First-principles data

[HSE06] NaCa₄Ta₃S₁₂ (space group I-42d, no. 122): calculated energy band gap = 3.3 eV